Formula; Symmetry; Case; Method; Remark; Static dielectric constant κ; observed
rock-salt LiBr; Fm-3m; +5.4% shear strain between [001] and [110]; PBE; -; 17.9; unstrained LiBr (Fm-3m): static permittivity 13.2 (single crystal, 293 K, at 1 kHz)
InScYN₃; No. 156; -; PBEsol; -; 45.4; -
CaI₂; No. 58; uniaxial ε_[010] = +1.6%, ε⊥ = 0; PBEsol; -; 7.9; -
zircon-type ThGeO₄; -; -3% strain applied along the [100] axis; PBEsol; -; 14.1; -
AlInSc₃N₅; No. 8; -; PBEsol; -; 43.5; -
AgBF₄; No. 63; lattice parameters set to NaBF₄ values; PBEsol; -; 5.7; -
ScSnSe2I; I-4m2; -; PBE; doubtful; 34.4; -
ordered AlP₀.₅As₀.₅; No. 160; +2% biaxial strain parallel to (0001); PBEsol; -; 11.3; -
B1 KF; -; +2% strain applied along the [001] axis; r²SCAN+D3(BJ)-ATM; -; 5.5; unstrained KF (NaCl type, Fm-3m): static permittivity 5.5 (infrared reflectivity oscillator fit)
SnHfO₄; No. 141; -; PBE; -; 29.4; -
Na₃PS₄; No. 217; uniaxial ε_[111] = +4.5%, ε⊥ = 0; PBEsol; -; 14.3; -
ZnMg₂O₃; No. 71; +2% biaxial strain parallel to (010); PBE; -; 19.0; -